Computed values

We ran PBE0-D3(BJ)//ωB97X-D3(BJ) on the gas-phase dissociative ionization e⁻ + VH(vinyl)3 → V(vinyl)3⁺ (rearranged) + H + 2 e⁻ (remark: not checked against measurements) and found that its thermodynamic energy threshold E_thr at 0 K is 8.34 eV.